Calculated properties

La4Ag2As4SO (space group Cm) / HSE06 (remark: doubtful: the cell and its end members may not have kept one structure) / enthalpy of mixing ΔH_mix from the C2/m end members La₂AgAs₂O and La₂AgAs₂S 41.36 meV atom⁻¹